DFT results

Within r2SCAN and r2SCAN+rVV10, orthorhombic ScInSe₃ in Cmc2₁, no. 36 (remark: signs depend on the cell's orientation) is found to have a Pockels coefficient (r13) of 2.02 pm/V, a Pockels coefficient (r23) of 1.62 pm/V, a Pockels coefficient (r33) of 1.62 pm/V, a Pockels coefficient (r42) of 0.47 pm/V and a Pockels coefficient (r51) of 0.12 pm/V. Within r2SCAN and r2SCAN+rVV10, monoclinic SeS₂ in C2, no. 5 (remark: signs depend on the cell's orientation) is found to have a Pockels coefficient (r63) of -3.21 pm/V, a Pockels coefficient (r43) of -2.97 pm/V, a Pockels coefficient (r52) of -1.81 pm/V, a Pockels coefficient (r12) of -1.67 pm/V, a Pockels coefficient (r41) of -1.39 pm/V and a Pockels coefficient (r32) of -1.12 pm/V. tetragonal InAlP₂ in P-4m2, no. 115 was studied in DFT-r2SCAN (remark: signs depend on the cell's orientation), where its Pockels coefficient (r51) equals 1.53 pm/V and its Pockels coefficient (r13) equals 1.36 pm/V. tetragonal Be₂SnGeP₄ in I-4, no. 82 was studied in DFT-r2SCAN (remark: signs depend on the cell's orientation), where its Pockels coefficient (r63) equals -1.22 pm/V, its Pockels coefficient (r41) equals -0.93 pm/V, its Pockels coefficient (r51) equals 0.22 pm/V and its Pockels coefficient (r13) equals 0.13 pm/V. Within DFT-r2SCAN, SrLaTa2O3N3 in P1 (remark: signs depend on the cell's orientation) is found to have a Pockels coefficient (r33) of 44.8 pm/V, a Pockels coefficient (r31) of -26.7 pm/V, a Pockels coefficient (r42) of 18.7 pm/V, a Pockels coefficient (r23) of 16.8 pm/V, a Pockels coefficient (r51) of 15.0 pm/V and a Pockels coefficient (r13) of 12.3 pm/V. monoclinic Ga₃AsTe₂Se in Cm, no. 8 was studied in r2SCAN and r2SCAN+rVV10 (remark: signs depend on the cell's orientation), where its Pockels coefficient (r42) equals 4.04 pm/V, its Pockels coefficient (r23) equals 3.78 pm/V, its Pockels coefficient (r31) equals 3.53 pm/V, its Pockels coefficient (r53) equals 3.12 pm/V, its Pockels coefficient (r21) equals 2.41 pm/V and its Pockels coefficient (r62) equals 2.10 pm/V. Within DFT-r2SCAN, tetragonal Y₂Cu₂O₂TeSe in P4mm, no. 99 (remark: signs depend on the cell's orientation) is found to have a Pockels coefficient (r33) of 1.42 pm/V, a Pockels coefficient (r51) of 0.79 pm/V and a Pockels coefficient (r13) of -0.06 pm/V. Within DFT-r2SCAN, orthorhombic SrGeOS₂ in P2₁2₁2₁, no. 19 (remark: signs depend on the cell's orientation) is found to have a Pockels coefficient (r63) of 1.47 pm/V, a Pockels coefficient (r41) of 1.02 pm/V and a Pockels coefficient (r52) of -0.17 pm/V.